Calculated properties

With HSE06//r²SCAN+rVV10, we obtain for the GaN(0001) surface precovered with 3/4 ML NH2 and 1/4 ML NH3 atop Ga, with 1.9 HF per nm² then adsorbed (1.05 nm² slab cell) (remark: the polar slab has an unscreened field) a shift of the vacuum level from the unmodified surface (against the potential deep in the slab) of -0.25 eV.